{"formula": "Si dangling bond (backed by two Si and one O) near the interface of SiO2 on Si(001) (model 3)", "case": "0.7 Å into the Si from interface 2, total charge 0, reaction: Si• + H2O → Si-OH + H", "xc": "HSE06", "remark": "one path at one site in one model; the released atom ends up bonded, not free; an end point may not be fully relaxed; the path dips below its end; not checked against measurements", "energy change from the isolated neutral dangling bond and gaseous H2O to the final state [eV]": 0.25}